Computed values

According to PBEsol, Zn$_{4}$ZrP$_{2}$Bi$_{2}$ [P4/mmm] has a mean density of states in a window of roughly ±0.2 eV centred on E$_{F}$ of 0.278 states/eV per atom.